DFT results

loss of one H atom from adsorbed CH3CH2I to the Mo(110) surface, leaving CH3CHI* and H*, at a C6H6 precoverage of 1.7 per nm², 1.75 nm² surface supercell by harmonic transition-state theory on r2SCAN+rVV10//rev-vdW-DF2 (remark: the same calculation in rev-vdW-DF2 missed its lab check on clean surfaces' barriers; only an estimate, as no saddle converged; may be too fast, as any rise to the separated fragments isn't counted; a reactant or product has no intact minimum; further bonds break past the saddle) => 200 °C forward rate constant, log10(k/s⁻¹) 10.9, 300 °C forward rate constant, log10(k/s⁻¹) 11.0, 400 °C forward rate constant, log10(k/s⁻¹) 11.1
reaction Ru(acac)2(CO)2* + O* → Ru(CH3C(O)CHC(CH2)O)(acac)(CO)2* + OH* on Ru(0001) precovered with 5.0 O per nm², 1.59 nm² cell, acac: acetylacetonate by harmonic transition-state theory on optB88-vdW//rev-vdW-DF2 (remark: the same calculation in rev-vdW-DF2 missed its lab check on clean surfaces' barriers; may be too fast, as any rise to the separated fragments isn't counted) => log10 of the forward reaction rate per site in s⁻¹ at unit coverages and 200 °C 4.1, log10 of the forward reaction rate per site in s⁻¹ at unit coverages and 300 °C 5.7, log10 of the forward reaction rate per site in s⁻¹ at unit coverages and 400 °C 6.8
reaction Ir(MeCp)(cod)* → Ir(cod)* + (MeCp)* on Ir(211) precovered with 5.5 H per nm², 1.82 nm² cell, cod: 1,5-cyclooctadiene by harmonic transition-state theory on optB88-vdW//rev-vdW-DF2 (remark: the same calculation in rev-vdW-DF2 missed its lab check on clean surfaces' barriers; an adsorbate's ring lies on the surface, and has nearly left its metal; may be too fast, as any rise to the separated fragments isn't counted) => 200 °C forward rate constant, log10(k/s⁻¹) 12.1, 300 °C forward rate constant, log10(k/s⁻¹) 12.2, 400 °C forward rate constant, log10(k/s⁻¹) 12.2
the reaction Rh(C2H4)2(Cp)* → Rh(cyclo[CCHCHCHCH])(C2H4)2* + H* on Rh(211) precovered with 1.7 (Cp) per nm², 1.78 nm² cell by harmonic transition-state theory on RPBE//rev-vdW-DF2 (remark: the layer rearranges into a higher form than its reference, and a lower one may exist; an adsorbate's ring lies on the surface, and has nearly left its metal; an adsorbed state may be short-lived; the search may have missed a lower arrangement of the layer; may be too fast, as any rise to the separated fragments isn't counted; the reactant is unbound in this method, so this means little) => 200 °C forward rate constant, log10(k/s⁻¹) 5.3, 300 °C forward rate constant, log10(k/s⁻¹) 6.8, 400 °C forward rate constant, log10(k/s⁻¹) 7.8
reaction Ni(tmeda)Cl* + Al(CH3)3Cl* → Ni(tmeda)(CH3)Cl* + Al(CH3)2Cl* on Al-terminated NiAl(100), tmeda: tetramethylethylenediamine by harmonic transition-state theory on rev-vdW-DF2 (remark: this method missed its lab check on barriers; a bond is so stretched that an adsorbate may be little more than its pieces; close to its periodic image, so may depend on the cell's size; the barrier may be far too high, as the path may not begin at the reactant's lowest pose; only an estimate, as no saddle converged) => log10 of the forward reaction rate per site in s⁻¹ at unit coverages and 200 °C 4.2, log10 of the forward reaction rate per site in s⁻¹ at unit coverages and 300 °C 5.8, log10 of the forward reaction rate per site in s⁻¹ at unit coverages and 400 °C 6.9, log10 of the backward rate constant in site⁻¹ s⁻¹ at 300 °C and unit coverages 7.7